Formula & Symmetry & Theory & Remark & Magnetic moment [Bohr magnetons per atom] \\
\hline
Dy4CoAl intermetallic & F-43m & r2SCAN meta-GGA & 4f moments left out; the magnetic order is undecided & 0.01 \\